compound, symmetry, system, theory, result
SiN2, Pa-3, "+2.4% biaxial strain in the (001) plane, other dimensions held", HSE, "calculated direct gap Eg,dir 7.046 eV"
NbNiGe, P-62m, -, HSE, calculated band gap 0.00 eV